DFT results

Task: estimate the PBEsol result for In2AlNSb2 (space group I-4m2).
Answer: formation energy 0.16 eV per atom

Task: estimate the PBE result for a Cu dopant on a Ni site (8-fold site) in IrCo2Ni3Al6 (space group Fmmm) (on 1 of 6 sublattice sites).
Answer: density of electronic states g(E) within roughly 0.4 eV on either side of the Fermi level 0.505 states/eV per atom and spin polarisation in the vicinity of the Fermi level -7.55 %

Task: estimate the rev-vdW-DF2 result for Bi substituting for Sn in SnMoSe4 (space group P-6m2) (1 in 4).
Answer: a-axis lattice constant 3.493 Å, lattice constant c 13.21 Å, average nearest-neighbor distance at the 6-coordinate dopant site 2.847 Å and change in cell volume per atom 1.510 %

Q: What does HSE06@PBE give for the (11-20) surface of InAlPAs (space group R3m) (8.1 Å film)?
A: The calculated electronic band gap is 1.92 eV.

Task: estimate the PBE result for a Sn dopant on a Cd site (site 1 of 2) in MgCd2Zn2O5 (space group R3m) (on 1 of 6 sublattice sites).
Answer: a-axis lattice constant 3.379 Å, lattice constant c 42.96 Å, average nearest-neighbor distance at the 4-coordinate dopant site 2.156 Å and change in cell volume per atom 0.516 %

Task: estimate the PBE result for a (001)-oriented surface of baddeleyite-type hafnia (slab thickness = 5.2 Å).
Answer: IP 7.08 eV

Q: What does PBE give for a (100)-oriented surface of Ga2PSb (space group Pmn2_1) (slab thickness = 6.2 Å)?
A: The surface energy σ is 0.44 J/m^2.

Task: estimate the PBEsol result for the (010) surface of Sr2CN2Cl2 (space group C2/m) (10.6 Å film).
Answer: electron affinity 1.48 eV

Task: estimate the r2SCAN result for a (0001)-oriented surface of Ti3N2 (space group R-3c) (slab thickness = 4.8 Å).
Answer: WF 4.66 eV

Q: What does PET-OMat-S+D3(BJ) (machine-learned potential) give for HfZrTi2O8 (space group Imm2)?
A: The cell volume per atom is 11.6 A^3/atom.

Q: What does PBE0 give for WMoSe3Te (space group P3m1)?
A: The calculated widest gap in the density of states around EF is 1.893 eV and the calculated HOMO-LUMO energy gap ΔEHL is 1.893 eV.

Q: What does PBEsol give for an As dopant on a S site (next to 1 Cd and 3 Zn) in CdZn2S3 (space group P3m1) (16.7% As substitution)?
A: The calculated HOMO-LUMO energy gap ΔEHL is 0.000 eV.

Task: estimate the SevenNet-0 (machine-learned potential) result for a (001)-oriented surface of B1 cadmium oxide (slab thickness = 4.7 Å).
Answer: surface energy σ 0.52 J/m^2
In the lab, CdO (Fm-3m) shows a mean surface energy of 0.5 J/m² (rough surface enthalpy from heat of dissolution of powder, heat of solution calorimetry).

Q: What does r2SCAN give for a (100)-oriented surface of Zr3Si2 (space group P4/mbm) (slab thickness = 10.7 Å) (remark: doubtful: it includes the strain energy of another functional's geometry)?
A: The surface energy σ is 2.34 J/m^2.

Task: estimate the PBEsol+U result for Mn substituting for Zn in MgZn2O3 (space group Imm2) (25% Mn).
Answer: total magnetic moment per cell 5 Bohr magnetons and maximum local spin moment 4.001 Bohr magnetons

Q: What does PBEsol give for the (10-10) surface of LuY (space group R-3m) (6.0 Å film)?
A: The WF is 3.03 eV.

Q: What does PET-OMat-S (machine-learned potential) give for PtNiGeSi (space group P4mm)?
A: The formation energy is -0.36 eV per atom.

Task: estimate the PBE result for Zr substituting for Ti in TiSi (space group Cmmm) (1 in 16).
Answer: a-axis lattice constant 3.669 Å, b-axis lattice constant 4.241 Å, lattice constant c 3.817 Å, average nearest-neighbor distance at the 12-coordinate dopant site 2.843 Å and change in cell volume per atom 1.668 %

Task: estimate the PBE result for a neutral vacancy on the Se sublattice in a sheet of MnP2GeSe6 (30-site supercell, all Δμ = 0 relative to the elemental phases) (remark: doubtful: it includes the strain energy of another functional's geometry).
Answer: defect formation enthalpy ΔHf 0.45 eV

Q: What does revPBE give for a (110)-oriented surface of double perovskite barium yttrium tantalate (space group Fm-3m) (slab thickness = 11.9 Å)?
A: The IP is 5.01 eV.

Task: estimate the r2SCAN result for a (110)-oriented surface of copper indium telluride (space group I-42d) (slab thickness = 6.7 Å) (remark: doubtful: it includes the strain energy of another functional's geometry).
Answer: surface energy σ 0.34 J/m^2

Q: What does LDA give for a neutral O interstitial in Be4Se3S (space group P-43m) (64-atom cell, from the pure elements) (remark: doubtful: it includes the strain energy of another functional's geometry)?
A: The defect formation enthalpy ΔHf is -1.14 eV.

Q: What does HSE06@PBE give for MgZnAl4O8 (space group F-43m)?
A: The calculated widest gap in the density of states around EF is 6.139 eV and the calculated HOMO-LUMO energy gap ΔEHL is 6.139 eV.

Q: What does PBE+D3(BJ) give for Bi2As2SeTe5 (space group P2/m)?
A: The cell volume per atom is 29.8 A^3/atom.

Task: estimate the SevenNet-l3i5+D3(BJ) (machine-learned potential) result for K3NaSe2 (space group P-4m2).
Answer: formation energy -1.12 eV per atom

Task: estimate the r2SCAN result for a (001)-oriented surface of W3Mo2 (space group C2/m) (slab thickness = 14.9 Å).
Answer: WF 3.79 eV

Q: What does PBE+D3(BJ) give for In2Ga2Se3Te (space group P1) ((100) biaxial strain ε∥ = +1%, ordered-cell indexing)?
A: The a-axis lattice constant is 4.029 Å, the b-axis lattice constant is 6.995 Å and the lattice constant c is 8.438 Å.

Q: What does LDA give for a neutral W interstitial in vacancy-ordered double perovskite Rb2WCl6 (space group Fm-3m) (36-atom cell) (remark: doubtful: the average over energy may be far from the value at the Fermi level itself, and can even change the other way)?
A: The density of electronic states g(E) within roughly 0.4 eV on either side of the Fermi level is 0.714 states/eV per atom.

Task: estimate the r2SCAN result for Pb3SSeTe (space group P3m1) (remark: doubtful).
Answer: reciprocal of the direction-averaged inverse hole effective mass 0.149 m_e

Q: What does PET-OMAD-S (machine-learned potential) give for Pb2SeS (space group P4/mmm)?
A: The ΘD (elastic) is 189.6 K.

Q: What does PBE give for an O dopant on a N site in HfWN2 (space group P-6m2) (on 1 of 18 sublattice sites)?
A: The density of electronic states g(E) within roughly 0.4 eV on either side of the Fermi level is 0.242 states/eV per atom.

Task: estimate the PW91 result for Ti3SiO8 (space group C222).
Answer: calculated electronic band gap 2.03 eV